Relaxed structures from a DFT study of the reaction La-O + H2 → La-H + H-O of one molecule with one La-O bond in amorphous LaAlO3

They can include metastable forms, forms that only their symmetry keeps from distorting, and reference structures, such as a clean host or a free molecule. Many lattices were held, and may come from another functional. Learned potentials proposed many of the starting structures, and made any amorphous part.

A cell of the film after the reaction (21 Al, 2 H, 21 La and 63 O atoms), relaxed in r2SCAN+rVV10:
107
Lattice="11.3085 -0.0974 0.2055 -0.0969 11.4172 0.0077 0.2044 0.0072 11.6078" pbc="T T T"
La 3.595 5.898 0.311
O 0.972 5.892 0.52
O 11.05 3.114 0.651
Al 9.459 4.159 0.652
O 8.264 5.725 0.715
Al 1.272 10.401 0.662
O 2.432 3.737 0.832
O 0.853 0.67 0.93
O 5.293 3.907 0.915
O 6.328 10.107 0.9
O 3.76 1.302 1.138
O 8.195 3.024 1.209
Al 3.934 3.002 1.431
Al 0.676 4.396 1.446
O 5.235 7.058 1.559
O 0.159 9.242 1.595
La 10.147 7.166 1.784
O 8.893 -0.071 1.947
Al 7.681 10.018 2.048
O 8.146 8.32 2.14
O 10.256 4.835 2.196
La 6.883 4.931 2.401
O 2.197 10.447 2.407
La 4.607 10.667 2.432
La 1.602 1.465 2.805
O 1.105 4.061 3.138
O 3.292 5.936 3.119
Al 0.732 9.798 3.144
O 5.889 1.427 3.171
La 8.102 1.666 3.168
O 3.741 3.201 3.209
Al 4.629 7.058 3.234
O 6.922 10.222 3.712
Al 2.663 4.502 3.833
O 3.998 8.611 3.783
O 0.046 11.209 3.88
O 6.057 6.461 4.088
Al 4.702 2.105 4.23
O 8.052 3.929 4.231
O 9.79 6.879 4.193
O 3.563 0.736 4.252
O 0.918 8.411 4.263
La 7.667 8.063 4.559
La 10.293 4.457 4.821
Al 2.602 8.485 4.874
O 0.353 2.211 5.096
O 9.071 1.006 5.262
Al 10.758 0.585 5.386
Al 10.821 7.666 5.403
O 2.417 4.098 5.518
O 5.221 2.697 5.74
Al 3.346 0.054 5.832
O 2.534 9.925 5.858
O 9.732 8.92 5.994
O 3.017 7.307 6.074
La 7.043 11.283 6.132
Al 1.574 2.717 6.266
O 11.126 6.322 6.493
H 9.061 6.502 6.459
La 7.004 4.061 6.551
O 8.097 6.436 6.594
O 6.717 8.839 6.749
O 4.76 11.189 6.73
O 2.523 1.301 6.768
O 9.374 3.906 6.915
O 10.96 -0.048 7.002
La 4.381 8.772 7.342
La 1.994 5.702 7.352
Al 9.859 9.931 7.424
O 7.115 1.777 7.546
O 1.007 3.501 7.704
O 5.62 6.553 7.803
Al 7.149 7.439 7.764
O 8.418 10.784 7.947
La 4.675 1.846 8.09
La 9.475 1.862 8.137
O 5.546 3.829 8.627
La 1.237 11.212 8.601
O 10.795 9.232 8.69
H 7.768 4.592 8.766
La 9.748 5.733 8.843
O 2.923 9.649 8.813
Al 5.076 5.452 9.065
O 8.101 7.504 9.201
O 0.718 5.83 9.321
O 3.352 5.31 9.363
O 11.245 1.396 9.653
O 2.832 1.494 9.835
O 5.271 8.899 9.986
La 1.295 3.356 10.052
La 7.075 10.811 10.056
O 8.356 1.374 10.238
O 5.419 0.999 10.292
O 9.572 4.097 10.447
Al 3.564 9.141 10.351
Al 10.471 9.156 10.407
La 7.102 3.336 10.626
O 5.807 5.838 10.602
Al 1.052 6.888 10.672
O 0.491 10.301 10.743
O 2.567 7.79 10.884
O 10.766 7.538 10.992
O 8.991 9.858 11.006
Al 3.848 0.753 11.067
La 7.087 7.646 11.432
O 3.202 10.487 11.469
La 10.239 0.756 11.684

A cell of the film with the gas or its products, at a minimum along the reaction's path (21 Al, 2 H, 21 La and 63 O atoms), relaxed in r2SCAN+rVV10:
107
Lattice="11.3085 -0.0974 0.2055 -0.0969 11.4172 0.0077 0.2044 0.0072 11.6078" pbc="T T T"
O 11.055 3.276 0.369
Al 9.449 4.242 0.446
La 3.626 5.946 0.502
O 1.045 5.98 0.53
O 8.296 5.799 0.6
Al 1.279 10.479 0.643
O 2.459 3.755 0.777
O 0.871 0.751 0.921
O 5.324 3.917 0.938
O 6.31 10.048 0.933
O 3.787 1.293 1.119
O 8.254 3.072 1.133
Al 0.665 4.424 1.33
Al 3.946 2.998 1.394
H 2.3 7.999 1.446
O 0.207 9.292 1.565
O 5.391 6.96 1.709
La 10.182 7.199 1.724
O 8.857 -0.065 1.885
H 2.873 8.103 1.918
O 10.251 4.854 2.061
Al 7.677 9.994 2.075
O 8.191 8.31 2.178
La 6.989 5.009 2.315
O 2.213 10.527 2.441
La 4.663 10.691 2.475
La 1.647 1.473 2.836
O 1.097 4.098 3.042
La 8.162 1.689 3.133
Al 0.739 9.836 3.135
O 5.949 1.481 3.194
O 3.731 3.196 3.173
O 3.366 5.932 3.186
Al 4.742 7.005 3.381
O 6.937 10.221 3.732
Al 2.647 4.495 3.783
O 4.086 8.597 3.812
O -0.007 11.238 3.83
O 9.898 6.862 4.138
Al 4.745 2.173 4.229
O 8.133 3.985 4.153
O 0.968 8.449 4.24
O 3.628 0.796 4.287
O 6.13 6.337 4.264
La 7.794 8.038 4.662
La 10.336 4.522 4.804
Al 2.642 8.547 4.86
O 0.325 2.234 5.012
Al 10.727 0.611 5.349
O 9.042 1.065 5.278
Al 10.888 7.639 5.384
O 2.387 4.081 5.457
O 5.275 2.832 5.721
O 2.575 10.005 5.823
Al 3.364 0.15 5.875
O 9.831 8.932 5.937
O 3.045 7.369 6.059
La 7.008 11.304 6.149
Al 1.5 2.743 6.228
La 6.962 4.479 6.218
O 11.295 6.281 6.415
O 8.104 6.518 6.606
O 2.506 1.4 6.774
O 6.715 8.902 6.775
O 4.731 11.312 6.821
O 10.997 -0.019 6.951
O 9.198 4 6.954
La 2.112 5.682 7.266
La 4.39 8.853 7.328
Al 9.926 9.941 7.368
O 0.79 3.569 7.572
Al 7.122 7.441 7.729
O 7.014 1.511 7.768
O 5.521 6.623 7.795
O 8.488 10.761 7.902
La 9.431 1.915 8.113
La 4.778 2.11 8.074
La 9.791 5.793 8.544
O 6.262 4.045 8.59
O 10.839 9.213 8.637
La 1.27 11.224 8.551
O 2.88 9.615 8.797
O 3.597 4.556 8.861
Al 5.172 5.376 8.998
O 8.038 7.38 9.205
O 0.85 5.792 9.264
O 11.249 1.406 9.575
O 2.882 1.42 9.778
La 1.398 3.314 9.877
O 5.306 9.032 9.929
La 7.086 10.858 9.9
O 9.328 4.159 10.215
O 5.475 1.133 10.338
O 8.422 1.34 10.265
Al 3.589 9.134 10.306
Al 10.496 9.162 10.354
O 5.561 5.971 10.589
Al 1.116 6.87 10.608
La 7.078 3.173 10.706
O 2.714 7.648 10.685
O 0.476 10.357 10.727
O 10.866 7.562 10.94
O 8.967 9.797 10.913
Al 3.895 0.74 11.042
La 7.091 7.7 11.38
O 3.201 10.465 11.45
La 10.272 0.755 11.635

A cell of the film after the reaction (21 Al, 2 H, 21 La and 63 O atoms), relaxed in r2SCAN+rVV10:
107
Lattice="11.3085 -0.0974 0.2055 -0.0969 11.4172 0.0077 0.2044 0.0072 11.6078" pbc="T T T"
O 11.052 3.287 0.377
Al 9.429 4.234 0.45
La 3.603 6.057 0.374
H 4.209 8.393 0.365
O 8.245 5.79 0.6
O 1.032 6.053 0.56
Al 1.279 10.439 0.617
O 2.43 3.83 0.802
O 0.836 0.701 0.911
O 5.314 3.923 0.864
O 6.334 10.073 0.93
O 3.724 1.356 1.126
O 8.239 3.061 1.14
Al 0.652 4.463 1.321
Al 3.923 3.064 1.367
O 0.234 9.229 1.553
La 10.114 7.198 1.69
O 5.33 6.746 1.852
O 8.777 11.332 1.943
O 10.235 4.874 2.041
Al 7.662 9.999 2.111
O 8.125 8.296 2.195
La 6.95 4.988 2.3
O 2.208 10.501 2.435
La 4.608 10.666 2.369
La 1.613 1.45 2.789
O 5.92 1.478 3.132
La 8.137 1.694 3.13
O 1.066 4.131 3.054
Al 0.743 9.799 3.118
O 3.804 3.337 3.171
H 2.351 6.688 3.343
O 3.111 6.074 3.351
Al 4.741 7.048 3.472
Al 2.58 4.419 3.842
O 4.01 8.603 3.831
O 6.912 10.208 3.755
O 0.005 11.204 3.821
O 9.896 6.859 4.128
Al 4.753 2.182 4.195
O 8.101 3.999 4.166
O 1.008 8.405 4.232
O 3.575 0.854 4.26
O 6.038 6.319 4.391
La 7.792 8.031 4.692
La 10.277 4.51 4.852
O 0.353 2.22 4.989
Al 2.628 8.634 4.964
Al 10.743 0.6 5.334
O 9.061 1.074 5.265
Al 10.887 7.623 5.375
O 2.4 4.076 5.512
O 5.312 2.794 5.699
Al 3.354 0.202 5.861
O 9.854 8.941 5.905
O 2.502 10.081 5.9
O 3.004 7.421 6.13
La 7.008 11.306 6.134
La 6.91 4.521 6.221
Al 1.48 2.733 6.251
O 11.287 6.269 6.408
O 8.111 6.545 6.626
O 2.521 1.43 6.806
O 6.717 8.92 6.773
O 4.733 11.329 6.766
O 11.032 -0.017 6.936
O 9.149 3.998 6.957
La 2.071 5.708 7.318
Al 9.96 9.946 7.34
La 4.393 8.905 7.438
O 0.716 3.56 7.559
Al 7.111 7.467 7.747
O 6.992 1.439 7.84
O 5.526 6.617 7.769
O 8.524 10.767 7.867
La 9.45 1.907 8.111
La 4.77 2.092 8.082
O 6.234 4.038 8.574
La 9.743 5.794 8.582
O 10.853 9.184 8.607
La 1.315 11.181 8.571
O 3.571 4.58 8.862
Al 5.156 5.38 8.968
O 3.007 9.727 8.955
O 8.013 7.388 9.235
O 0.768 5.725 9.286
O 11.248 1.369 9.577
O 2.875 1.462 9.775
O 5.417 9.078 9.761
La 7.088 10.892 9.83
La 1.352 3.293 9.869
O 9.311 4.154 10.223
O 8.442 1.356 10.263
Al 10.474 9.142 10.319
O 5.462 1.149 10.362
O 5.544 6.011 10.545
O 2.654 7.586 10.455
Al 3.736 9.065 10.481
Al 1.061 6.858 10.581
La 7.068 3.164 10.693
O 0.465 10.308 10.716
O 10.799 7.531 10.9
O 8.97 9.825 10.888
Al 3.868 0.772 11.043
La 6.994 7.76 11.381
O 3.195 10.524 11.476
La 10.241 0.691 11.624

A cell of the film with the gas or its products, at a minimum along the reaction's path (21 Al, 2 H, 21 La and 63 O atoms), relaxed in r2SCAN+rVV10:
107
Lattice="11.3085 -0.0974 0.2055 -0.0969 11.4172 0.0077 0.2044 0.0072 11.6078" pbc="T T T"
O 11.072 3.25 0.499
Al 9.463 4.23 0.498
O 0.998 5.988 0.55
La 3.593 5.973 0.517
O 8.252 5.747 0.597
Al 1.232 10.44 0.632
O 0.749 0.692 0.851
O 2.463 3.799 0.869
O 5.346 3.933 1.028
O 8.274 3.023 1.134
O 6.171 10.05 1.075
O 3.688 1.341 1.252
Al 0.639 4.472 1.414
Al 3.957 3.038 1.5
O 0.149 9.273 1.575
O 5.304 6.974 1.756
La 10.14 7.211 1.75
O 8.752 -0.054 1.884
O 10.215 4.879 2.114
O 8.12 8.279 2.136
Al 7.605 9.978 2.104
La 6.949 5.093 2.35
O 2.147 10.525 2.429
La 1.494 1.548 2.724
La 4.582 10.68 2.74
La 8.052 1.71 3.135
O 1.06 4.116 3.117
Al 0.681 9.849 3.141
O 3.212 5.996 3.189
O 3.836 3.346 3.26
O 5.852 1.374 3.423
Al 4.606 7.031 3.417
Al 2.618 4.522 3.835
O 7.005 10.147 3.803
O 3.903 8.583 3.863
O 11.229 11.169 4.014
O 3.239 1.053 4.246
O 8.022 4.025 4.193
O 9.827 6.869 4.181
O 5.993 6.35 4.32
O 0.867 8.451 4.253
Al 4.623 2.178 4.357
La 7.748 8.021 4.685
La 10.26 4.529 4.876
Al 2.5 8.571 4.967
O 0.315 2.25 5.071
O 9.005 1.145 5.229
Al 10.681 0.647 5.34
Al 10.806 7.672 5.43
O 2.419 4.07 5.521
O 4.676 10.801 5.55
Al 3.178 0.078 5.68
O 5.256 2.689 5.886
O 2.217 10.031 5.94
O 9.744 8.979 5.966
La 6.877 11.271 6.036
La 6.83 4.58 6.205
O 3.002 7.443 6.181
Al 1.549 2.691 6.253
O 11.259 6.312 6.457
O 8.085 6.503 6.632
O 2.572 1.318 6.829
H 7.673 2.168 6.765
O 6.761 8.881 6.805
O 10.954 0.04 6.963
O 9.176 4.031 6.986
La 2.102 5.7 7.299
La 4.443 9.016 7.28
H 7.235 2.097 7.376
Al 9.799 10.048 7.369
O 0.808 3.466 7.631
O 5.527 6.569 7.803
Al 7.108 7.426 7.763
O 8.406 10.996 7.86
O 5.663 0.117 7.988
La 9.708 2.027 8.172
La 4.562 2.093 8.236
O 6.214 3.93 8.563
La 9.792 5.857 8.607
O 10.691 9.262 8.63
La 1.242 11.141 8.556
O 2.926 9.632 8.814
O 3.565 4.562 8.922
Al 5.166 5.328 9.011
O 8.015 7.363 9.244
O 0.875 5.832 9.291
O 11.291 1.388 9.665
O 2.847 1.447 9.868
La 6.912 10.954 9.857
O 8.341 1.481 10.048
La 1.372 3.341 9.992
O 5.304 8.964 10.045
O 9.471 4.171 10.249
Al 3.586 9.161 10.352
Al 10.396 9.152 10.352
O 5.443 1.347 10.547
O 5.584 5.862 10.614
Al 1.079 6.914 10.65
O 0.432 10.28 10.706
La 7.061 3.301 10.776
O 2.659 7.725 10.81
O 10.785 7.542 10.92
O 8.884 9.829 10.915
Al 3.86 0.802 11.172
La 7.035 7.761 11.407
O 3.161 10.514 11.45
La 10.149 0.705 11.627

A cell of the film with the gas or its products, at a minimum along the reaction's path (21 Al, 2 H, 21 La and 63 O atoms), relaxed in r2SCAN+rVV10:
107
Lattice="11.3085 -0.0974 0.2055 -0.0969 11.4172 0.0077 0.2044 0.0072 11.6078" pbc="T T T"
O 11.005 3.298 0.362
Al 9.388 4.248 0.44
O 8.238 5.785 0.635
O 0.968 6.009 0.596
La 3.527 6.018 0.632
Al 1.24 10.403 0.587
O 0.797 0.679 0.772
O 2.401 3.774 0.801
O 5.292 3.929 0.962
O 6.194 10.025 1.099
O 3.691 1.326 1.174
O 8.221 3.043 1.15
Al 0.589 4.443 1.349
Al 3.902 3.03 1.424
O 0.149 9.257 1.54
La 10.128 7.181 1.746
O 8.789 -0.067 1.842
O 5.326 6.953 1.814
O 10.183 4.833 2.085
Al 7.636 9.979 2.119
O 8.14 8.286 2.186
La 6.923 5.048 2.348
O 2.162 10.501 2.395
La 1.494 1.516 2.678
La 4.618 10.678 2.76
La 8.104 1.651 3.145
O 1.044 4.096 3.058
Al 0.693 9.828 3.103
O 3.796 3.35 3.181
O 3.203 6.011 3.225
O 5.873 1.455 3.341
Al 4.633 7.003 3.472
Al 2.591 4.513 3.797
O 7.069 10.225 3.815
O 3.95 8.574 3.882
O 11.231 11.147 3.969
O 3.238 1.066 4.186
O 8.08 3.978 4.165
O 9.846 6.826 4.172
O 0.884 8.445 4.23
Al 4.612 2.202 4.279
O 6.02 6.291 4.341
La 7.753 8.022 4.702
La 10.321 4.502 4.839
Al 2.515 8.564 4.949
O 0.362 2.206 5.046
Al 10.717 0.614 5.321
O 9.051 1.146 5.251
Al 10.834 7.638 5.403
O 4.724 10.855 5.414
O 2.404 4.066 5.473
Al 3.22 0.093 5.625
O 5.202 2.711 5.825
O 9.757 8.928 5.935
O 2.27 10.042 5.905
La 6.976 -0.038 6.059
La 6.95 4.417 6.146
Al 1.582 2.674 6.23
O 2.987 7.427 6.157
O 11.289 6.29 6.443
O 8.049 6.445 6.641
O 2.626 1.311 6.798
O 6.805 8.888 6.797
O 10.966 -0.028 6.928
O 9.215 4.021 6.969
La 4.464 9.044 7.245
La 2.167 5.668 7.281
Al 9.802 9.994 7.334
H 7.158 2.062 7.484
O 0.867 3.471 7.601
Al 7.095 7.413 7.75
O 5.454 6.699 7.84
O 8.419 10.952 7.844
O 5.392 11.329 7.969
La 9.56 1.946 8.093
La 4.662 2.022 8.153
La 1.26 11.09 8.497
La 9.839 5.875 8.567
O 10.676 9.18 8.588
O 6.475 4.276 8.759
O 3.761 4.45 8.787
O 2.855 9.475 8.771
H 7.381 4.594 8.955
Al 5.144 5.502 9.078
O 7.989 7.292 9.241
O 0.945 5.751 9.308
O 11.269 1.336 9.571
O 2.893 1.385 9.778
La 6.912 10.822 9.785
La 1.382 3.237 9.922
O 5.294 8.982 10.043
O 8.365 1.323 10.134
O 9.243 4.187 10.193
Al 3.566 9.101 10.311
Al 10.396 9.075 10.311
O 5.462 1.214 10.495
O 5.416 6.065 10.681
Al 1.084 6.862 10.652
O 0.419 10.225 10.662
O 2.643 7.693 10.843
La 7.019 2.996 10.908
O 10.779 7.463 10.868
O 8.884 9.736 10.892
Al 3.855 0.73 11.114
La 7.014 7.748 11.448
O 3.138 10.466 11.39
La 10.181 0.588 11.552

A cell of the film after the reaction (21 Al, 2 H, 21 La and 63 O atoms), relaxed in r2SCAN+rVV10:
107
Lattice="11.3085 -0.0974 0.2055 -0.0969 11.4172 0.0077 0.2044 0.0072 11.6078" pbc="T T T"
O 11.039 3.159 0.518
Al 9.434 4.186 0.493
O 8.223 5.723 0.626
O 0.933 5.959 0.565
Al 1.235 10.356 0.566
O 0.796 0.626 0.748
La 3.488 6.03 0.661
O 2.421 3.771 0.827
O 5.311 3.925 0.865
O 8.204 3.011 1.114
O 6.186 9.996 1.115
O 3.683 1.325 1.171
Al 3.945 3.028 1.403
Al 0.615 4.414 1.39
O 0.134 9.225 1.53
La 10.101 7.154 1.721
O 5.321 6.939 1.825
O 8.686 11.32 1.864
O 10.196 4.81 2.113
Al 7.623 9.961 2.144
O 8.127 8.267 2.179
La 6.889 5.007 2.339
O 2.15 10.471 2.384
La 1.483 1.505 2.628
La 4.593 10.66 2.738
La 8.094 1.656 3.116
O 1.081 4.085 3.09
Al 0.673 9.812 3.091
O 3.897 3.374 3.171
O 5.872 1.401 3.298
O 3.199 6.006 3.255
Al 4.635 6.993 3.487
Al 2.641 4.481 3.811
O 7.06 10.196 3.837
O 3.942 8.564 3.879
O 11.22 11.144 3.949
O 3.225 1.087 4.167
O 8.051 3.968 4.182
O 9.845 6.813 4.155
O 0.872 8.427 4.215
Al 4.645 2.17 4.265
O 6.017 6.285 4.349
La 7.75 7.996 4.7
La 10.308 4.49 4.806
Al 2.5 8.545 4.933
O 0.346 2.206 5.035
O 9.031 1.148 5.24
Al 10.701 0.614 5.298
Al 10.831 7.616 5.396
O 4.697 10.843 5.379
O 2.477 4.002 5.483
Al 3.19 0.079 5.587
O 5.319 2.574 5.815
O 9.757 8.915 5.918
O 2.249 10.027 5.883
La 6.933 -0.011 6.023
O 2.971 7.417 6.149
Al 1.571 2.65 6.219
La 6.98 4.386 6.238
O 11.298 6.261 6.429
O 8.052 6.439 6.633
O 2.592 1.271 6.779
O 6.831 8.904 6.804
O 10.951 -0.033 6.907
O 9.25 3.982 6.948
La 4.461 9.048 7.217
La 2.208 5.637 7.26
Al 9.771 9.997 7.303
O 0.885 3.45 7.606
Al 7.094 7.416 7.732
H 7.068 2.264 7.817
O 5.415 6.778 7.814
O 8.4 10.987 7.811
O 5.393 11.327 7.938
La 9.574 1.909 8.088
La 4.562 1.995 8.15
La 1.237 11.053 8.49
La 9.862 5.776 8.558
O 10.63 9.185 8.569
O 3.929 4.4 8.669
O 2.859 9.461 8.763
O 6.779 4.721 8.916
Al 5.164 5.576 9.066
H 7.305 5.526 9.22
O 1.03 5.738 9.297
O 7.927 7.148 9.257
O 11.253 1.302 9.572
O 2.84 1.394 9.79
La 6.887 10.859 9.763
La 1.285 3.222 9.964
O 8.392 1.318 10.14
O 5.301 9.027 10.055
O 9.524 4.137 10.251
Al 10.365 9.043 10.29
Al 3.567 9.101 10.309
O 5.436 1.256 10.462
Al 1.081 6.856 10.64
O 0.395 10.183 10.648
O 5.273 6.2 10.667
La 7.084 3.073 10.759
O 10.766 7.427 10.827
O 2.604 7.736 10.894
O 8.84 9.684 10.865
Al 3.839 0.746 11.106
O 3.133 10.475 11.375
La 6.968 7.778 11.487
La 10.167 0.553 11.567

A cell of the film after the gas was taken out (21 Al, 21 La and 63 O atoms), relaxed in r2SCAN+rVV10:
105
Lattice="11.3085 -0.0974 0.2055 -0.0969 11.4172 0.0077 0.2044 0.0072 11.6078" pbc="T T T"
O 11.085 3.256 0.503
Al 9.475 4.231 0.522
O 1.003 5.984 0.547
La 3.6 5.966 0.503
O 8.271 5.752 0.632
Al 1.213 10.445 0.628
O 0.737 0.698 0.845
O 2.478 3.804 0.909
O 5.354 3.934 1.027
O 8.288 3.016 1.138
O 6.178 10.051 1.076
O 3.675 1.345 1.261
Al 0.669 4.468 1.424
Al 3.977 3.037 1.525
O 0.145 9.274 1.572
O 5.297 6.985 1.743
La 10.14 7.207 1.762
O 8.76 -0.048 1.868
O 10.242 4.867 2.142
O 8.123 8.291 2.145
Al 7.611 9.989 2.111
La 6.94 5.102 2.367
O 2.132 10.537 2.437
La 1.494 1.542 2.723
La 4.574 10.675 2.718
La 8.064 1.702 3.137
O 1.087 4.114 3.138
Al 0.666 9.853 3.142
O 3.223 5.992 3.186
O 3.907 3.359 3.291
O 5.857 1.357 3.36
Al 4.605 7.041 3.407
Al 2.655 4.513 3.846
O 7.024 10.181 3.814
O 3.891 8.589 3.851
O 11.2 11.173 4.001
O 3.256 1.066 4.25
O 8.034 4.028 4.177
O 9.816 6.864 4.183
O 5.997 6.37 4.309
O 0.857 8.453 4.251
Al 4.673 2.146 4.359
La 7.739 8.05 4.703
La 10.269 4.527 4.845
Al 2.494 8.585 4.965
O 0.34 2.244 5.061
Al 10.679 0.656 5.336
O 9.008 1.185 5.262
Al 10.8 7.663 5.429
O 2.49 4.051 5.536
O 4.673 10.785 5.543
Al 3.182 0.083 5.68
O 5.431 2.513 5.893
O 2.2 10.048 5.929
La 6.935 -0.048 6.035
O 9.74 8.968 5.968
La 6.874 4.546 6.216
O 2.996 7.46 6.182
Al 1.563 2.696 6.25
O 11.258 6.295 6.445
O 8.089 6.494 6.64
O 2.583 1.325 6.834
O 6.769 8.889 6.823
O 10.938 0.033 6.951
O 9.118 3.993 6.985
La 2.108 5.706 7.294
La 4.454 9.022 7.285
Al 9.773 10.049 7.36
O 0.803 3.496 7.601
O 5.529 6.565 7.804
Al 7.11 7.421 7.767
O 8.386 11.023 7.845
O 5.647 0.097 8.004
La 9.608 1.977 8.123
La 4.569 2.085 8.26
La 1.222 11.144 8.541
O 6.222 3.91 8.554
La 9.787 5.84 8.609
O 10.664 9.272 8.628
O 2.925 9.651 8.813
O 3.571 4.555 8.91
Al 5.175 5.316 9.002
O 0.872 5.836 9.287
O 8.016 7.345 9.251
O 11.24 1.398 9.613
O 2.815 1.455 9.873
La 6.886 10.948 9.877
O 8.309 1.479 10.045
La 1.327 3.343 9.956
O 5.294 8.958 10.061
O 9.469 4.188 10.273
Al 3.573 9.167 10.352
Al 10.383 9.153 10.351
O 5.414 1.349 10.549
O 5.603 5.836 10.608
Al 1.074 6.913 10.651
O 0.414 10.291 10.699
La 7.066 3.32 10.786
O 2.654 7.725 10.802
O 10.783 7.546 10.923
O 8.865 9.823 10.908
Al 3.828 0.813 11.178
La 7.043 7.762 11.415
O 3.146 10.517 11.456
La 10.139 0.721 11.608
